{"compound": "rhombohedral NaIrS₂", "space_group": "#166", "system": "neutral Na antisite on the Ir site, 28 atoms per supercell, pure elements as reference", "method": "GAM", "E_f [eV]": -0.3}
{"compound": "InGaBP3", "space_group": "Imm2", "system": "neutral Ga-on-P antisite (next to 2 B), 30-atom cell, from the pure elements", "method": "r²SCAN+SOC", "remark": "doubtful: it includes the strain energy of another functional's geometry", "E_f [eV]": 0.7}